DFT results

tetragonal Ba₃LaC₄ (space group #139) by OFR2 (remark: doubtful: a missing or small moment may come from starting with too little spin, or none) => D(E) averaged from about 0.2 eV below to about 0.2 eV above E_F 0.999 states/eV per atom
tetragonal BaSr₂InO (space group #123) by optB86b-vdW => D(E) averaged from about 0.2 eV below to about 0.2 eV above E_F 0.805 states/eV per atom
orthorhombic TaIr₅ (space group #65), biaxial ε_∥ = +1.5%, (001) plane by mBEEF => D(E) averaged from about 0.2 eV below to about 0.2 eV above E_F 0.593 states/eV per atom, strain energy E_s 12.80 meV atom⁻¹, average in-plane stress (σ_xx + σ_yy)/2 (tensile > 0) 9.549 GPa
hexagonal ScTe (space group #194), biaxial ε_∥ = +1.6%, (0001) plane by WC => D(E) averaged from about 0.2 eV below to about 0.2 eV above E_F 0.560 states/eV per atom, strain energy E_s 3.153 meV atom⁻¹, average in-plane stress (σ_xx + σ_yy)/2 (tensile > 0) 1.276 GPa
AuBiOTe (space group P4/nmm) by optB88-vdW => D(E) averaged from about 0.2 eV below to about 0.2 eV above E_F 0.071 states/eV per atom
orthorhombic Hf₄BN (space group #65) by rSCAN => D(E) averaged from about 0.2 eV below to about 0.2 eV above E_F 0.502 states/eV per atom
tetragonal Sr₂Pd (space group #140) by PBEsol => D(E) averaged from about 0.2 eV below to about 0.2 eV above E_F 0.503 states/eV per atom, VRH shear modulus G 14.52 GPa, E_Hill 37.56 GPa, elastic tensor component C11 62.31 GPa, elastic tensor component C12 20.20 GPa, elastic tensor component C13 17.72 GPa
Ru2IrNi2Al5 (space group P4mm), +3% uniaxial strain along [100] by LDA => D(E) averaged from about 0.2 eV below to about 0.2 eV above E_F 0.423 states/eV per atom, strain energy E_s 7.360 meV atom⁻¹, uniaxial stress (+ tensile, − compressive) 6.276 GPa
Nb2S3Se (space group Pm) by r2SCAN+rVV10 => D(E) averaged from about 0.2 eV below to about 0.2 eV above E_F 0.763 states/eV per atom
YScGa2N4 (space group P4/mmm), on the lattice of YScIn2N4 by PBEsol => D(E) averaged from about 0.2 eV below to about 0.2 eV above E_F 0.131 states/eV per atom
orthorhombic Y₂PtSi (space group #38) by HSE06 => D(E) averaged from about 0.2 eV below to about 0.2 eV above E_F 0.415 states/eV per atom, average v_F 4.185 10⁵ m/s
orthorhombic CoAl₃ (space group #63), in the AgAl₃ lattice by TPSS => D(E) averaged from about 0.2 eV below to about 0.2 eV above E_F 0.571 states/eV per atom
cubic Ni₇Ge (space group #225) by r2SCAN+SOC => D(E) averaged from about 0.2 eV below to about 0.2 eV above E_F 0.915 states/eV per atom, largest local spin magnetic moment μ_spin 0.802 μ_B, maximum absolute local orbital moment 0.056 μ_B
tetragonal Ir₃PtCu₄ (space group #123) by HSE06 => D(E) averaged from about 0.2 eV below to about 0.2 eV above E_F 0.969 states/eV per atom
tetragonal FeNi₃Al₄ (space group #123), biaxial ε_∥ = +1.2%, (100) plane by LDA => D(E) averaged from about 0.2 eV below to about 0.2 eV above E_F 0.591 states/eV per atom
cubic V₃Ru (space group #223), in the V₃Co lattice by mBEEF (remark: doubtful: the average over energy may be far from the value at the Fermi level itself, and can even change the other way) => D(E) averaged from about 0.2 eV below to about 0.2 eV above E_F 0.732 states/eV per atom